When Ba<sub>3</sub>Pd<sub>2</sub>Ag<sub>7</sub> (#166) is calculated with HSE06 hybrid DFT, the theoretical band gap is 0.00 eV. We ran optPBE-vdW on the (10-10) surface plane of CoPtCu<sub>4</sub> (#164) (d<sub>slab</sub> = 9.0 Å) and found that its density of electronic states g(E) within roughly 0.2 eV on either side of the Fermi level is 0.697 states/eV per atom, its spin polarization ratio near the Fermi energy is -39.18 % and its maximum spin magnetic moment on a single atom is 1.608 Bohr magnetons. When CoPt<sub>2</sub>Ni (#25) is calculated with DFT-LDA, the magnetization M is 0.80 Bohr magnetons per atom. We ran r2SCAN meta-GGA on a neutral Al vacancy defect in AlSnS<sub>2</sub> (#166) (periodic cell with 28 atoms) (remark: doubtful: the average over energy may be far from the value at the Fermi level itself, and can even change the other way) and found that its density of electronic states g(E) within roughly 0.4 eV on either side of the Fermi level is 0.074 states/eV per atom. We ran r²SCAN+D3(BJ) on K<sub>4</sub>InBr<sub>4</sub>Cl (#87) (remark: doubtful: it includes the strain energy of another functional's geometry) and found that its ΔE<sub>f</sub> is -1.90 eV/atom. We ran DFT (PBEsol) on a neutral Ni vacancy defect (site 3 of 3) in Mn<sub>3</sub>FePt<sub>2</sub>Ni<sub>6</sub> (#25) (periodic cell with 24 atoms) and found that its avg. 1NN radial relaxation around the defect (+ outward, − inward) is -0.016 Å and its largest displacement of a host atom is 0.091 Å. We ran BEEF-vdW on the (001) surface plane of Ti<sub>3</sub>MoC<sub>3</sub> (#63) (d<sub>slab</sub> = 6.4 Å) and found that its vacuum work function is 4.29 eV. We ran r2SCAN meta-GGA on WNi<sub>3</sub>Ru (#8) and found that its density is 12.58 g/cc, its mean nearest-neighbor separation is 2.536 Å, its lattice constant a is 8.212 Å, its lattice parameter b is 3.608 Å, its c-axis length is 5.775 Å and its β (conventional cell) is 134.7 degrees. We ran HSE06 hybrid DFT on a neutral Al-on-Mg antisite (next to 4 Al, 9 Mg and 1 Sr) in SrMg7Al5 (Cm) (26-atom cell) and found that its density of electronic states g(E) within roughly 0.4 eV on either side of the Fermi level is 0.344 states/eV per atom. We ran WC on TaNb<sub>2</sub>Se<sub>3</sub> (#155) and found that its mean atomic volume is 17.8 Å³/atom. When a Mo atom occupying a Sc lattice site (site 1 of 2) in Sc<sub>2</sub>S<sub>3</sub> (#70) (1/16 substitution) is calculated with r2SCAN meta-GGA, the substitutional energy is 4.00 eV. When WMoS2Se2 (P2/m) is calculated with rVV10, the harmonic average of the effective mass of holes over crystal directions is 0.896 m_e, the Voigt–Reuss–Hill shear modulus is 34.32 GPa, the Hill Young's modulus E<sub>H</sub> is 85.01 GPa and the Poisson's ratio (Voigt–Reuss–Hill average) is 0.238. We ran BLYP on VSnGe (#153) (remark: doubtful: it includes the strain energy of another functional's geometry) and found that its ΔE<sub>f</sub> is 0.34 eV/atom. We ran r²SCAN+D4 on an isolated sheet of InBi<sub>2</sub>Te<sub>4</sub> (#166) (thickness of 2 layers) and found that its theoretical band gap is 0.00 eV. We ran r2SCAN meta-GGA on a neutral Pt vacancy in BaPtZn (P63/mmc) (36-atom cell) and found that its avg. 1NN radial relaxation around the defect (+ outward, − inward) is 0.108 Å and its largest displacement of a host atom is 0.108 Å. We ran r2SCAN meta-GGA on a neutral Zr vacancy (14-fold site) in Zr5Al2Sb (Fmmm) (32-atom cell, from the pure elements) and found that its formation enthalpy is 2.60 eV.